Calculated properties

- polar Pca2₁ phase of Hf0.5Zr0.5O2 with 6.25 cat.% Sc and compensating vacancies on 1.56% of O sites, (111) film at -2% biaxial strain, one quasi-random Hf15Zr15Sc2O63 cell: r2SCAN (remark: not checked against measurements) mean strain-clamped static permittivity, electronic plus ionic 22.2, low-frequency dielectric constant along the growth direction at constant strain 23.0, average ion-clamped dielectric constant ε∞ 4.84, κ along the long axis a (static, fixed strain) 19.3, low-frequency dielectric constant along [010], clamped cell 23.1, κ along the polar axis c (static, fixed strain) 24.2